* Cs₃Ag₂UBr₉ (P3̄m1, No. 164): r²SCAN+U shifted to the HSE06 gap calculated absorption onset energy minus bandgap 0.07 eV, lowest photon energy with direct absorption coefficient α_dir ≥ 10 μm⁻¹ 1.96 eV, absorption coefficient at 589 nm from direct transitions 8.9 per μm, ideal solar cell efficiency for a 0.5 μm thick absorber with direct absorption only 20.2 %
* HfCuAu₄ (C2/m, No. 12): r2SCAN spectral reflectance R(λ) at 450 nm 47 %, spectral reflectance R(λ) at 550 nm 41 %, spectral reflectance R(λ) at 633 nm 42 %, spectral reflectance R(λ) at 650 nm 43 %
* Cu2Au8In (C2/m): r2SCAN ratio of absorption cross-section to particle volume for a small sphere suspended in water at wavelengths of 400 to 700 nm 27 μm²/μm³, ratio of absorption cross-section to particle volume for a small sphere suspended in water at wavelengths of 700 to 1350 nm 1.5 μm²/μm³
* SrCuTe₂Se₄ (I4̄2m, No. 121): r²SCAN+rVV10 interband contribution to ε2 at 3 eV 5.1, interband contribution to ε2 at 5 eV 7.5
* GdCrO₄ (I4₁22, No. 98): r²SCAN+U B/G 2.88, longitudinal wave velocity 5.91 km/s, shear wave velocity 2.88 km/s, average sound velocity 3.23 km/s, Debye temperature 403 K, κ_min 1.1 W/mK
* Mg₂Ni₃Sn (R3̄m, No. 166): r2SCAN EFG Vzz (Mg) -0.23 ×10²¹ V/m², Mg-site field-gradient asymmetry parameter 0.00, Mg quadrupolar coupling magnitude 1.10 MHz, highest nuclear quadrupole resonance frequency of magnesium 0.330 MHz, EFG Vzz (Ni) -3.24 ×10²¹ V/m², Ni-site field-gradient asymmetry parameter 0.47
* VCuAl₂ (P4/mmm, No. 123): r2SCAN V 3d orbital occupancy per atom 4.2, mean energy of the filled vanadium 3d states measured from the Fermi level -1.96 eV, Cu 3d orbital occupancy per atom 9.7, mean energy of the filled copper 3d states measured from the Fermi level -3.95 eV, Al 3p orbital occupancy per atom 2.4, mean energy of the filled aluminum 3p states measured from the Fermi level -4.12 eV
* LaRhCuZn (R3m, No. 160): r2SCAN G-modulus 26.6 GPa, Young's modulus 72.1 GPa, Poisson's ratio (μ) 0.35, ρ_calc 7.87 g/cm3, bulk modulus of elasticity 82.7 GPa, universal anisotropy index A^U 0.21
* NaTl-type LiZn (Fd-3m): r2SCAN interband contribution to ε2 at 3 eV 1.1, interband contribution to ε2 at 5 eV 4.3
* SbXeF7 (P21/c), 121Sb Mössbauer spectrum: r²SCAN+rVV10 Sb Mössbauer isomer shift with respect to InSb 9.75 mm/s, e²qQ for Sb -4.02 mm/s, EFG Vzz (Sb) 9.16 ×10²¹ V/m², Sb-site field-gradient asymmetry parameter 0.14
* C5H5CoN2S2 (P21/c): r²SCAN+rVV10 effective hole mass 3° away from the [101] direction 2.9 m₀, effective hole mass 10° away from the [101̄] direction 20 m₀, hole effective mass along the b axis 23 m₀
* KGa3 (I-4m2): HSE06 calculated minimum direct band gap 0.67 eV, bandgap calculated with spin–orbit coupling (SOC) 0.55 eV